Computed values

Task: estimate the rev-vdW-DF2//r2SCAN+rVV10 result for the etch step (*Si)2(*SiH)Si• + PF5(g) → (*Si)2(*SiH)SiF + PF4(g) (the dangling bond taking F from PF5) on H-Si(100) surface (2×1, 1 H on each dimer atom) (periodic slab with a lateral area of 1.18 nm²) (remark: not checked against measurements; other bonds change too).
Answer: reaction energy (from the separated reactants to the separated products) -0.38 eV, reaction energy (from the separated reactants to the adsorbed products, before desorption) -0.79 eV and desorption energy of the gaseous product 0.41 eV

Q: What does DFT-PBEsol give for P diffusion along the coincident-site Cu(111)/TaN(0001) heterointerface (N-terminated, WC-type TaN) (commensurate 4:3 interface supercell, rotated 30°, TaN strained -0.6%/-0.6%) (remark: the same calculation in r2SCAN missed its lab check; an idealized interface)?
A: The migration barrier of the pair of substitutional P and a vacancy on Cu sites (along [-101]) is 1.41 eV and the migration barrier of the pair of substitutional P and a vacancy on Cu sites (along [1-21]) is 1.41 eV.

Task: estimate the optB88-vdW//rev-vdW-DF2 result for CHCHCCHCHCHCCO(a) → CHCHCCHCHCHC(a) + CO(a) on the rhodium (100) surface (remark: the same calculation in rev-vdW-DF2 missed its lab check).
Answer: activation barrier from the adsorbed reactant 0.70 eV

Q: What does DFT (r2SCAN) give for MgZnO$_2$(Pmc21):Hf_Mg 12.5%, 2.6×10²¹ cm⁻³ (ordered alloy, periodic array of neutral dopants, at the undoped r2SCAN lattice, site symmetry m) (remark: not checked against measurements; the host is distorted throughout the cell)?
A: The lattice strain along a if the cell were freed is -0.063 %, the lattice strain along b if the cell were freed is 1.697 %, the lattice strain along c if the cell were freed is 1.252 %, the linear lattice strain per dopant density is 3.63 Å³ and the calculated change in the band gap from the dopants' lattice strain alone is -0.119 eV.

Task: estimate the DFT-PBEsol result for diffusion of interstitial Cr in fluorite CaF$_2$ (path: the lowest for long-range travel, charge +1) (remark: depends on the cell's size; the supercell may bias an open shell's anisotropy; not checked against measurements).
Answer: lowest principal value of the saddle's elastic dipole less the ground state's orientation average (positive if it expands the crystal) 0.4 eV, middle principal value of the saddle's elastic dipole less the ground state's orientation average (positive if it expands the crystal) 7.1 eV and highest principal value of the saddle's elastic dipole less the ground state's orientation average (positive if it expands the crystal) 13.4 eV

Q: What does hybrid DFT (HSE06) give for a defect pair of a Be atom occupying an Al lattice site and a Ti atom occupying an Al lattice site in AlN (charge -1, spin 1/2, about Cs symmetry, nucleus: Al with 4 N at 1.85 to 1.90 Å, 3.22 Å from the atom with the most spin, mean of 2 alike)?
A: The net spin on the atom (in its Voronoi cell) is 0.004 electrons, the net s spin on the atom (in its PAW sphere) is 0.001 electrons, the net p spin on the atom (in its PAW sphere) is 0.001 electrons and the net d spin on the atom (in its PAW sphere) is 0.001 electrons.

Task: estimate the PBEsol ΔSCF on HSE06 geometries result for an O atom (bonded to 1 H at 1.00 Å, 1 Al at 1.74 Å and 1 In at 2.13 Å; bonded to the added H; 2.1 Å into the amorphous InGa3Zn2O8 from the interface) at N on O's site with added H (charge +6; 1.6 Å into the amorphous InGa3Zn2O8 from the interface) in a stack of all-amorphous Al$_2$O$_3$-on-InGa$_3$Zn$_2$O$_8$ stack (remark: atoms' shifts narrowly missed their lab check; one small model of the interface; includes a wider rearrangement of the stack; an unsure alignment).
Answer: core-level O 1s binding-energy shift (relative to the mean line inside the amorphous InGa3Zn2O8 without the defect) 1.62 eV, initial-state part of the O 1s shift (relative to the mean line inside the amorphous InGa3Zn2O8 without the defect) 0.74 eV and final-state (screening) part of the O 1s shift (relative to the mean line inside the amorphous InGa3Zn2O8 without the defect) 0.88 eV

Q: What does r2SCAN ΔSCF on r2SCAN+rVV10 geometries give for an O atom (in C6H16HfN2O; bonded to Hf; accepting 2 H bonds from O) of the adsorbed product of the step O-Hf(NEtMe)3* + O → O-HfO(NEtMe)2* + NEtMe (earlier: Hf(NEtMe)4 binds at O-H and loses NEtMe as HNEtMe) on α-cristobalite SiO$_2$ (101) with silanol number α$_{OH}$ = 4.9 nm⁻² (single silanols) (coverage 0.61 × 10¹⁴ cm⁻²) (remark: its lab check passed, but had no case like this; the product may have lower forms)?
A: The core-level O 1s binding energy (from the vacuum level of the adsorbate-free surface, calibrated to one measured line) is 534.90 eV, the core-level O 1s binding-energy shift (relative to the substrate's own line) is -3.07 eV, the initial-state part of the O 1s shift (relative to the substrate's own line) is -1.85 eV and the final-state (screening) part of the O 1s shift (relative to the substrate's own line) is -1.22 eV.

Q: What does r2SCAN molecular dynamics give for one impact of a neutral 25 eV Ar atom on monolayer of WSe2 (incident along the normal, aimed at a point 0.1 Å from the middle of the widest gap between the top atoms, on a line that passes 1.81 Å from Se at the top and 1.94 Å from Se at the top, slab at 0 K, depths below the host's highest atom, negative above it) (remark: one trajectory, not a mean)?
A: The kinetic energy of the slab (at 38.2 fs) is 4.91 eV, the kinetic energy of the slab (at 81.4 fs) is 8.84 eV, the kinetic energy of the slab (at 114.5 fs) is 3.79 eV, the kinetic energy of the slab (at 135.7 fs) is 3.37 eV, the kinetic energy of the slab (at 165.3 fs) is 8.29 eV and the kinetic energy of the slab (at 178.7 fs) is 10.00 eV.

Task: estimate the G0W0@ωB97X-D3(BJ)//ωB97X-D3(BJ) result for gaseous Cu(acac)2 (name: bis(acetylacetonato)copper) (remark: not checked against measurements).
Answer: binding energy of occupied level 31 (counted from the highest, with levels of like energy grouped) 14.2 eV, binding energy of occupied level 32 (counted from the highest, with levels of like energy grouped) 14.3 eV, binding energy of occupied level 33 (counted from the highest, with levels of like energy grouped) 14.3 eV, binding energy of occupied level 34 (counted from the highest, with levels of like energy grouped) 14.3 eV, binding energy of occupied level 35 (counted from the highest, with levels of like energy grouped) 14.7 eV and binding energy of occupied level 36 (counted from the highest, with levels of like energy grouped) 14.8 eV

Q: What does DFT (r2SCAN) give for C bound to the Al vacancy in tetragonal TiAlN$_2$ (space group I4$_1$/amd, No. 141) (C-N coordination number 1, off-lattice host N, incl. vacancy formation, μ_C from diamond, μ_Al from the pure element) (remark: not checked against measurements; a site further from the vacancy may bind it more)?
A: The solution energy (without zero-point energy) is 5.70 eV.

Q: What does LAK on r2SCAN geometries give for an O atom (bonded to 4 Zn; 2.56 Å from the defect) at an O vacancy holding two H (charge +2; as one H on metal and a hydroxyl; the missing O was bonded to 2 In and 2 Zn; nearest metals Zn at 2.2 Å, In at 2.2 Å, Zn at 2.3 Å, In at 2.6 Å and In at 2.9 Å) in amorphous In-Zn oxide (In:Zn = 2:1) (remark: such values missed their lab check; a learned potential made the glass; includes a lasting rearrangement of the glass)?
A: The quadrupole coupling C_Q of ¹⁷O is -0.63 MHz.

Task: estimate the LAK on r2SCAN geometries result for the P63mc phase of GaN incorporating 1.2×10²¹ Mn atoms per cm³ in place of 2.78% of its Ga atoms (ordered doping, neutral 3m-symmetry centers, lattice parameters constrained to undoped r2SCAN values, excluding spin-orbit coupling) (remark: not checked against measurements).
Answer: dopant scattering potential for electrons (rms matrix element times cell volume, between states 0.61 Å⁻¹ apart and 1.21 eV from the band edge) 35 eV Å³

Q: What does r2SCAN ΔSCF on r2SCAN+rVV10 geometries give for an F atom (in F5W; bonded to W; F-W 1.90 Å; one of 4 alike) of the adsorbed product of the step WF6 → WF5* + F* on clean (110)-oriented InAs surface (coverage 0.64 × 10¹⁴ cm⁻²) (remark: not checked against measurements; the product may have lower forms)?
A: The initial-state part of the F 1s shift (relative to F bonded to W in gaseous WF6) is -0.91 eV.

Q: What does PBEsol on HSE06 geometries give for a defect pair of a Ga atom occupying a Si lattice site and a Sc atom occupying a Si lattice site in 4H-SiC (4H polytype, charge -1, spin 1/2, on the hexagonal site of Si and the quasi-cubic site of Si, about Cs symmetry, nucleus: Si with 4 C at 1.83 to 1.88 Å, 1.83 Å from the atom with the most spin, mean of 2 alike)?
A: The net spin on the atom (in its Voronoi cell) is 0.007 electrons.

Q: What does rev-vdW-DF2//r2SCAN+rVV10 give for the reaction Ga* + F* + C2H6(g) → Ga(C2H5)* + HF(g) at a top Ga atom (originally bonded to 5 F) on amorphous GaF3 (1.39 nm² cell) (remark: not checked against measurements; one site of one small amorphous model)?
A: The reaction energy of the ligand's uptake is 0.18 eV.